Computed values

formula  space group  theory  mean distance from Ga to its 4 nearest neighbours [Å]
AgGa2S3Br  Cm, monoclinic  HSE06 hybrid DFT  2.301